## (101) surface of α-cristobalite SiO2 with 4.9 Q³ silanols/nm², band of the symmetric Mo-Cl stretch of Cl bonded to Mo (one mode per cell) at the reacting site before the step O-MoCl4* + AlMe3 → O-MoMeCl3* + AlMe2Cl (earlier: MoCl5 binds at O-H and loses Cl as HCl), 1.6 nm² per periodic cell
DFT (PBEsol) results
remark: not checked against measurements
infrared intensity (per cell, field normal to the surface): 24 km/mol

## (-111) facet of monoclinic HfO2 hydroxylated to 2.3 terminal and 2.3 bridging OH sites per nm², band of the bend of OH bonded to Hf (one mode per cell) at the reacting site before the step O-H* + TaCl5 → O-TaCl4* + HCl, 1.3 nm² per periodic cell
r2SCAN+rVV10 results
remark: not checked against measurements
infrared intensity (per cell, field normal to the surface): 23 km/mol

## Si(111), with one OH on each top Si atom, band of the torsion of OH bonded to Si (2 modes per cell) at the reacting site before the step O-H* + SiMe3(NMe2) → O-SiMe3* + HNMe2, 1.2 nm² cell
r2SCAN+rVV10 results
remark: not checked against measurements; an idealized termination; less sure, as it couples to atoms that were held
infrared intensity (per cell, field normal to the surface): 0.1 km/mol

## β-Si3N4(0001) functionalized with NH2 at 6.0/nm² and NH at 6.0/nm², band of the twist of CH2 bonded to C and Ru (mixed with the rock of CH2 bonded to C and Ru; the higher in wavenumber of 2 such; one mode per cell) at the reacting site after the step Ru(dmbd)(CO)3 → Ru(dmbd)(CO)2* + CO (dmbd = 2,3-dimethylbutadiene), 1.5 nm² per periodic cell
r2SCAN+rVV10 results
remark: not checked against measurements; the product may have lower forms
infrared intensity (per cell, field normal to the surface): 0.5 km/mol